DFT results

r2SCAN predicts that Hg<sub>2</sub>AuNa<sub>8</sub> (space group No. 12) has a Bader volume averaged over Na sites of 13.0 Å3, a Bader volume averaged over Au sites of 66.6 Å3 and a Bader volume averaged over Hg sites of 69.3 Å3.
r2SCAN predicts that InZn<sub>2</sub>Ta (space group No. 123) has a calculated bandgap energy of 0.00 eV.
r2SCAN predicts that RhPdAgF<sub>6</sub> (space group No. 102) has a hull distance of 41 meV/atom, a cohesive energy (E<sub>coh</sub>) of 3.47 eV atom⁻¹ and a calculated density of 5.63 g/cm3.
r2SCAN predicts that GaCo<sub>6</sub>La<sub>12</sub> (space group No. 204) has a net magnetization of 0.04 Bohr magnetons per atom.